Simulation summary

Na$_{2}$GaH$_{5}$ [P4/mmm, No. 123], constrained to the Na$_{2}$AlH$_{5}$ lattice | DFT-HSE06 | m$_{e}$* 0.38 m_0
ordered Mg$_{0.25}$Zn$_{0.75}$S$_{0.25}$Te$_{0.75}$ [Amm2, No. 38] | TASK | m$_{e}$* 0.20 m_0
Cs$_{2}$LiAlH$_{6}$ [Fm$\bar{3}$m, No. 225] | LAK | m$_{e}$* 0.47 m_0
ScGeBiTe$_{4}$, 2D form, +0.5% in-plane biaxial strain | DFT-r2SCAN | m$_{e}$* 0.51 m_0
CdIn$_{2}$SiO$_{6}$ [R3, No. 146], uniaxial strain ε = +3% along [0001] | DFT-PBEsol | m$_{e}$* 0.19 m_0
Pb$_{3}$Mg$_{3}$S$_{2}$Se$_{4}$ [Cm, No. 8] | mBJ | m$_{e}$* 0.74 m_0
K$_{6}$GaBAs$_{4}$ [C2, No. 5] | DFT-HSE06 | m$_{e}$* 0.35 m_0
Ba$_{5}$Sb$_{2}$OTe [P4/mmm, No. 123], constrained to the Ba$_{5}$Sb$_{2}$OSe lattice | DFT-r2SCAN | m$_{e}$* 0.25 m_0